{"compound": "Y-substituted wurtzite Al₀.₈₃Sc₀.₁₇N (2.08% cation-site substitution)", "system": "fully relaxed, single Al₃₉Sc₈YN₄₈ SQS", "method": "HSE06", "remark": "the same calculation in r2SCAN+rVV10 missed its lab check", "kt2 (electromechanical coupling) [%]": 12.6}
{"compound": "Y-substituted wurtzite Al₀.₆₇Sc₀.₃₃N (8.33% cation-site substitution)", "system": "(0001) film, 0% epitaxial strain, one Al₂₈Sc₁₆Y₄N₄₈ SQS supercell", "method": "LDA", "remark": "the same calculation in r2SCAN+rVV10 missed its lab check", "kt2 (electromechanical coupling) [%]": 27.2}
{"compound": "wurtzite Al₀.₆₇Sc₀.₃₃N with hafnium substituted on 12.5% of cation sites and a compensating cation-vacancy concentration of 4.17% of cation sites", "system": "fully relaxed, single Al₂₄Sc₁₆Hf₆N₄₈ SQS", "method": "LDA", "remark": "the same calculation in r2SCAN+rVV10 missed its lab check; functionals disagree widely", "kt2 (electromechanical coupling) [%]": 40.0}
{"compound": "lithium- and scandium-codoped wurtzite ZnO, with 8.33% and 8.33% of cation sites occupied, respectively", "system": "fully relaxed, single Zn₄₀Li₄Sc₄O₄₈ SQS", "method": "LDA", "remark": "not checked against measurements", "kt2 (electromechanical coupling) [%]": 9.2}
{"compound": "Sc-substituted wurtzite AlN (41.7% cation-site substitution)", "system": "(0001) film, 0% epitaxial strain, one Al₂₈Sc₂₀N₄₈ SQS supercell", "method": "r2SCAN+rVV10", "remark": "this method missed its lab check; functionals disagree widely", "kt2 (electromechanical coupling) [%]": 28.4}
{"compound": "strontium- and hafnium-codoped wurtzite GaN, with 12.5% and 12.5% of cation sites occupied, respectively", "system": "fully relaxed, single Ga₃₆Sr₆Hf₆N₄₈ SQS", "method": "HSE06", "remark": "not checked against measurements", "kt2 (electromechanical coupling) [%]": 2.9}
{"compound": "wurtzite Al₀.₆₇Sc₀.₃₃N with silicon substituted on 6.25% of cation sites and a compensating cation-vacancy concentration of 2.08% of cation sites", "system": "fully relaxed, single Al₂₈Sc₁₆Si₃N₄₈ SQS", "method": "PBEsol", "remark": "the same calculation in r2SCAN+rVV10 missed its lab check", "kt2 (electromechanical coupling) [%]": 22.2}
{"compound": "calcium- and hafnium-codoped wurtzite AlN, with 16.7% and 16.7% of cation sites occupied, respectively", "system": "fully relaxed, single Al₃₂Ca₈Hf₈N₄₈ SQS", "method": "PBEsol", "remark": "the same calculation in r2SCAN+rVV10 missed its lab check", "kt2 (electromechanical coupling) [%]": 12.5}
{"compound": "wurtzite GaN with 4.17% Be on the cation sublattice and 4.17% O on the anion sublattice", "system": "fully relaxed, single Ga₄₆Be₂N₄₆O₂ SQS", "method": "HSE06", "remark": "not checked against measurements", "kt2 (electromechanical coupling) [%]": 1.9}
{"compound": "wurtzite Al0.67Sc0.33N with In on 12.5% of the cation sites", "system": "stress-free, one quasi-random Al26Sc16In6N48 cell", "method": "r2SCAN+rVV10", "remark": "this method missed its lab check", "kt2 (electromechanical coupling) [%]": 18.5}
{"compound": "wurtzite AlN with Ca on 12.5% of the cation sites and Ge on 12.5% of the cation sites", "system": "stress-free, one quasi-random Al36Ca6Ge6N48 cell", "method": "PBEsol", "remark": "the same calculation in r2SCAN+rVV10 missed its lab check", "kt2 (electromechanical coupling) [%]": 6.8}
{"compound": "Sc-substituted wurtzite GaN (12.5% cation-site substitution)", "system": "fully relaxed, single Ga₄₂Sc₆N₄₈ SQS", "method": "HSE06", "remark": "not checked against measurements", "kt2 (electromechanical coupling) [%]": 3.3}
{"compound": "wurtzite Al₀.₇₅Sc₀.₂₅N with silicon substituted on 6.25% of cation sites and a compensating cation-vacancy concentration of 2.08% of cation sites", "system": "(0001) film, +1% epitaxial strain, one Al₃₂Sc₁₂Si₃N₄₈ SQS supercell", "method": "r2SCAN+rVV10", "remark": "this method missed its lab check", "kt2 (electromechanical coupling) [%]": 20.4}
{"compound": "wurtzite AlN with Ti on 2.08% of the cation sites and C on 2.08% of the anion sites", "system": "stress-free, one quasi-random Al47TiCN47 cell", "method": "PBEsol", "remark": "the same calculation in r2SCAN+rVV10 missed its lab check", "kt2 (electromechanical coupling) [%]": 7.7}
{"compound": "wurtzite Al₀.₆₇Sc₀.₃₃N with 4.17% Ti on the cation sublattice and 4.17% C on the anion sublattice", "system": "fully relaxed, single Al₃₀Sc₁₆Ti₂C₂N₄₆ SQS", "method": "PBEsol", "remark": "the same calculation in r2SCAN+rVV10 missed its lab check", "kt2 (electromechanical coupling) [%]": 26.6}
{"compound": "B-substituted wurtzite GaN (20.8% cation-site substitution)", "system": "fully relaxed, single Ga₃₈B₁₀N₄₈ SQS", "method": "HSE06", "remark": "not checked against measurements; functionals disagree widely", "kt2 (electromechanical coupling) [%]": 0.1}